DFT (r2SCAN) predicts that an In atom occupying a B lattice site in zinc-blende BP (1/27 substitution) has an a-axis length of 4.593 Å, an average distance from the dopant site to its 4 nearest neighbors of 2.308 Å and an atomic volume change ΔΩ/Ω$_0$ of 3.775 %. DFT (LDA) predicts that a Si atom occupying an In lattice site (site 2 of 2) in KInBr$_3$ (P$\bar{3}$) (1/8 substitution) (remark: doubtful: the moment doesn't fit the electron count, so bands are partly filled on this k-mesh) has a total magnetic moment per cell of 0.897 μ_B and a largest on-site spin moment of 0.313 μ_B. rVV10 gives a sheet of Nb2WS6 (C2/m) (2 layers) a workfunction of 5.73 eV. BLYP gives a neutral native Co interstitial in HfCoNiSi$_3$ (R3m) (24-atom simulation cell) a near-Fermi-level density of states (DOS, window half-width ≈ 0.4 eV) of 0.400 states/eV per atom. hybrid DFT (HSE06) gives a (100) film of Fe$_2$CoPdNi$_2$ (~11 Å thick, indexed on the ordered crystal's axes, outermost Ni replaced by Au) a net spin moment of 1.61 μ_B/atom. DFT (r2SCAN) predicts that WMo$_{14}$Al (P4/mmm) has an a-axis length of 6.292 Å and a c lattice constant of 6.295 Å. DFT (r2SCAN) predicts that LiSrAs (Pnma) has a polycrystalline shear modulus in the Voigt-Reuss-Hill approximation of 29.39 GPa, a VRH-averaged elastic modulus E of 71.50 GPa, an isotropic Poisson ratio (VRH) of 0.216, a v$_L$ (polycrystal) of 4.490 km s⁻¹, a v$_t$ (polycrystal) of 2.702 km s⁻¹ and a Debye temperature from elastic constants of 311.5 K. vdW-DF2 predicts that a neutral Sc-on-Cr antisite (site 2 of 2) in ScVCr2O6 (R3) (40-atom cell, from the pure elements) (remark: doubtful: it includes the strain energy of another functional's geometry) has a ΔE$_f$ of -3.23 eV. r2SCAN+SOC predicts that a Si atom occupying a N lattice site (site 3 of 3) in Ga$_8$N$_3$P$_3$Sb$_2$ (P1) (1/6 substitution) has a near-Fermi-level density of states (DOS, window half-width ≈ 0.4 eV) of 0.102 states/eV per atom. PET-OMat-S (machine-learned potential) gives Zr$_2$IrP (P2$_1$/m) a formation enthalpy of -1.09 eV atom⁻¹. DFT (r2SCAN) gives ZrTiNbSb (I4/mmm) a formation enthalpy of -0.40 eV atom⁻¹. PET-OMAD-S (machine-learned potential) predicts that Sr$_2$RuGa (R3m) has a formation enthalpy of -0.17 eV atom⁻¹.